Computed values

formula	method	remark	maximum zone-center phonon frequency (no LO-TO splitting) [1/cm]
moëloite (Pb6Sb6S17)	r²SCAN	without LO-TO splitting	454